Calculated properties

H_O in an amorphous-Ta2O5 stack between TiN(001) electrodes carrying 5.2×10¹⁴ additional O per cm², 2.3 angstrom from the electrode's outer atomic plane at interface no. 1, bonding partners 1 Ta and 1 Ti, 8.6×10¹³ per square centimetre; LAK (remark: one site in one model; the defect moves or rebonds away from this site); number of electrons transferred from the defect to the electrode (Bader) 1.19; Bader charge on H 0.58 e
substitutional Hf at the Al site in an amorphous Al2O3 stack between Mo(110) electrodes with 6.2 extra O/nm², site 2.3 Å from the electrode's outer plane (interface 1), 5 O neighbours, 8.9×10¹³ /cm²; DFT (r2SCAN) (remark: one site in one model); number of electrons transferred from the defect to the electrode (Bader) 0.45; Hf–O bond length, the shortest bond of the Hf atom 2.040 Å; Bader charge on Hf 2.55 e